* IrPtSn<sub>4</sub> (101) surface (P4/mmm, no. 123), 7.4 Å thick film: PBEsol E<sub>vac</sub> − E<sub>F</sub> 4.18 eV
* V<sub>3</sub>InC<sub>2</sub> (P6<sub>3</sub>/mmc, no. 194): optPBE-vdW average DOS within approximately ±0.4 eV of the Fermi level 0.663 states/eV per atom
* SrZn<sub>2</sub>Ge<sub>2</sub> (P4/nmm, no. 129): LDA (remark: doubtful: it includes the strain energy of another functional's geometry) formation energy from the elements -0.40 eV atom⁻¹
* Ta4Pt (P-1): EAM (force field) C<sub>44</sub> 80.95 GPa, isotropic Poisson ratio (VRH) 0.356, longitudinal sound velocity v<sub>l</sub> (polycrystalline) 3.961 km/s, v<sub>t</sub> (polycrystal) 1.871 km/s, Debye temperature (elastic) 240.1 K